DFT results

When YGe<sub>2</sub> (yttrium germanide) in I4<sub>1</sub>/amd, #141 ((001) biaxial strain, ε<sub>∥</sub> = +2%, ε<sub>⊥</sub> = 0) is calculated with DFT-r2SCAN, the density of states within about 0.2 eV of the Fermi energy is 0.329 states/eV per atom, the strain energy per atom is 9.554 meV/atom and the mean biaxial stress (tension positive) is 3.348 GPa.

When 2H-tantalum diselenide is calculated with LDA (VWN), the density of states within about 0.2 eV of the Fermi energy is 0.838 states/eV per atom.

We ran BLYP on Ga<sub>4</sub>BP<sub>4</sub>Sb in R3m, #160 and found that its density of states within about 0.2 eV of the Fermi energy is 0.074 states/eV per atom.

When intermetallic Mg<sub>3</sub>Zr<sub>4</sub>Al in P4/mmm, #123 is calculated with MS-B86bl, the density of states within about 0.2 eV of the Fermi energy is 0.704 states/eV per atom.

We ran r2SCAN+D3(BJ) on NbPt<sub>2</sub>Se<sub>6</sub> (niobium platinum selenide) in C2/m, #12 and found that its density of states within about 0.2 eV of the Fermi energy is 0.496 states/eV per atom.

When intermetallic MnRh<sub>2</sub>Pt<sub>6</sub> in C2/m, #12 (constrained to the MnRh<sub>2</sub>Ni<sub>6</sub> lattice) is calculated with DFT-PBEsol, the density of states within about 0.2 eV of the Fermi energy is 1.032 states/eV per atom, the spin polarisation of the electronic states near the Fermi level is 28.05 % and the maximum site-projected spin moment is 2.001 Bohr magnetons.

We ran DFT (LDA) on Ir3Ni in R-3m and found that its density of states within about 0.2 eV of the Fermi energy is 1.269 states/eV per atom, its average Fermi velocity is 4.094 10⁵ m/s and its maximum site-projected spin moment is 0.000 Bohr magnetons.

We ran DFT-r2SCAN on intermetallic TiTaRe<sub>2</sub>Mo<sub>2</sub> in Imm2, #44 (external pressure of 10 GPa) and found that its density of states within about 0.2 eV of the Fermi energy is 0.998 states/eV per atom.

When BaCaSnBiO<sub>6</sub> in F-43m, #216 (constrained to the BaSrSnBiO<sub>6</sub> lattice) is calculated with r2SCAN-L, the density of states within about 0.2 eV of the Fermi energy is 0.115 states/eV per atom.

When Sc<sub>3</sub>As<sub>2</sub>Te in P-3m1, #164 is calculated with HSE12s, the density of states within about 0.2 eV of the Fermi energy is 0.231 states/eV per atom.

When intermetallic V<sub>2</sub>Ir<sub>3</sub>Hg in P4/mmm, #123 is calculated with vdW-DF3-opt1, the density of states within about 0.2 eV of the Fermi energy is 0.963 states/eV per atom.

We ran DFT-r2SCAN on δ-NbNi<sub>3</sub> (uniaxial [100] strain of -1%) and found that its density of states within about 0.2 eV of the Fermi energy is 0.619 states/eV per atom, its strain energy per atom is 1.163 meV/atom and its σ<sub>uniaxial</sub> (tensile > 0) is -3.017 GPa.